Calculated properties

Within SCAN, a sheet of HfZrSSe3 (Cm) (3 layers) (remark: doubtful) is found to have a conduction band minimum below the vacuum level of 5.2 eV. Within HSE06 hybrid DFT, the (001) surface of CsMoO3 (P21/m) (14.2 Å film) is found to have a conduction band minimum below the vacuum level of 1.2 eV. Within MS1, the RbNaZnS2 (100) surface (C2/c) (d_slab = 10.1 Å) is found to have a conduction band minimum below the vacuum level of 2.8 eV. Within HSE06 hybrid DFT, a (11-20) surface slab of K2CuCoH6 (with a thickness of about 11 Å, orientation given in the ordered crystal's own axes) is found to have a conduction band minimum below the vacuum level of 1.5 eV. Within r2SCAN+D3(BJ)-ATM, the K6O2Se (11-20) surface (P-31m) (d_slab = 6.9 Å) is found to have a conduction band minimum below the vacuum level of 0.9 eV. Within DFT (PBEsol), the ScInAl2N4 (010) surface (C2/m) (d_slab = 6.1 Å) is found to have a conduction band minimum below the vacuum level of 3.7 eV. the Ag2GeTe3 (010) surface (Cc) (d_slab = 13.3 Å) was studied in DFT (PBEsol), where its conduction band minimum below the vacuum level equals 4.6 eV. Within HSE06 hybrid DFT, the ScSeS (001) surface (C2/m) (d_slab = 15.1 Å) is found to have a conduction band minimum below the vacuum level of 4.0 eV. Within HSE06+D3(BJ), a two-dimensional crystal of WV3Se8 (Cm) (1L nanosheet) (remark: doubtful) is found to have a conduction band minimum below the vacuum level of 5.6 eV. The (110) surface of Ba2SrSeO6 (Fm-3m) (8.8 Å film) was studied in DFT (PBEsol), where its conduction band minimum below the vacuum level equals 3.1 eV. Within N12-SX, the Bi3PS3 (010) surface (P21/m) (d_slab = 10.2 Å) is found to have a conduction band minimum below the vacuum level of 4.3 eV. Within r2SCAN+rVV10, the CdGeTeO6 (11-20) surface (P312) (d_slab = 5.1 Å) is found to have a conduction band minimum below the vacuum level of 6.1 eV. Within HSE06 hybrid DFT, the HgZnSe2 (110) surface (I-42d) (d_slab = 4.2 Å) is found to have a conduction band minimum below the vacuum level of 3.6 eV. Within HSE06 hybrid DFT, Sb_{Se} in a sheet of Mg2SeI2 (substitution level 1/7) is found to have a conduction band minimum below the vacuum level of 4.8 eV. Within DFT-LDA, the Al5P2Sb3 (100) surface (I-4m2) (d_slab = 4.2 Å) is found to have a conduction band minimum below the vacuum level of 4.1 eV. Within WC, the (010) surface of Ag2HgSiS3Se (Cm) (11.8 Å film) is found to have a conduction band minimum below the vacuum level of 4.7 eV. The (100) surface of Hg5S2Se2Te (I-4m2) (4.3 Å film) was studied in r2SCAN meta-GGA, where its conduction band minimum below the vacuum level equals 4.3 eV. Within HISS, the InMnF3 (010) surface (Ama2) (d_slab = 13.5 Å) (remark: not the ground state) is found to have a conduction band minimum below the vacuum level of 2.3 eV. Within HISS, the Ga2AlNAs2 (010) surface (Cm) (d_slab = 7.5 Å) is found to have a conduction band minimum below the vacuum level of 3.4 eV. Within r2SCAN meta-GGA, the Sc2MnNiO6 (010) surface (P21/c) (d_slab = 8.0 Å) (remark: not the ground state) is found to have a conduction band minimum below the vacuum level of 4.8 eV. Within HISS, a two-dimensional crystal of VPO5 (P4/nmm) (2 layers thick) is found to have a conduction band minimum below the vacuum level of 5.5 eV. Within rVV10, a two-dimensional crystal of Hf3Zr2SSe9 (Cm) (2 layers thick) is found to have a conduction band minimum below the vacuum level of 5.2 eV. Within SOGGA, the (010) surface of ScBi3Se6 (P21/m) (8.0 Å film) is found to have a conduction band minimum below the vacuum level of 4.3 eV. The (010) surface of P4N6O (Pnnm) (10.3 Å film) was studied in HSE06 hybrid DFT, where its conduction band minimum below the vacuum level equals 3.7 eV. Within r2SCAN meta-GGA, the ScNbO4 (010) surface (C2/c) (d_slab = 15.7 Å) (remark: doubtful: the cells may differ in a second way, such as a distortion that only some of them made, so their differences needn't come from the stated change) is found to have a conduction band minimum below the vacuum level of 3.4 eV. the Sc3AuO6 (100) surface (P-1) (d_slab = 12.7 Å) was studied in MS-B86bl, where its conduction band minimum below the vacuum level equals 3.1 eV. the Ga3Al2As2Sb3 (100) surface (I-4m2) (d_slab = 8.4 Å) was studied in DFT (PBEsol) (remark: doubtful: the cells may differ in a second way, such as a distortion that only some of them made, so their differences needn't come from the stated change), where its conduction band minimum below the vacuum level equals 4.1 eV. Within DFT (PBEsol), a two-dimensional crystal of BiSb3SeTe5 (remark: doubtful) is found to have a conduction band minimum below the vacuum level of 4.3 eV. Within HSE06 hybrid DFT, the BaH2TeO2F4 (100) surface (Pmn21) (d_slab = 8.2 Å) is found to have a conduction band minimum below the vacuum level of 1.6 eV. A two-dimensional crystal of ZrTeHI (R3m) (2 layers thick) was studied in r2SCAN meta-GGA (remark: doubtful), where its conduction band minimum below the vacuum level equals 2.7 eV. Within rSCAN, neutral V_{Sn} (next to 4 S and 2 Se) in a sheet of SnSSe (24 atoms/cell) is found to have a conduction band minimum below the vacuum level of 5.2 eV. the Na2CdSTe (11-20) surface (P3m1) (d_slab = 11.4 Å) was studied in DFT (PBEsol), where its conduction band minimum below the vacuum level equals 3.1 eV.